BPd2 (#58) was studied in RPBE (remark: on (110)), where its double layer's capacitance in RPBE equals 18.4 μF/cm² and its potential of zero charge in RPBE equals -0.44 V.

AuIn2Pd (#164) was studied in RPBE (remark: on (10−10)), where its double layer's capacitance in RPBE equals 20.4 μF/cm² and its potential of zero charge in RPBE equals -0.93 V.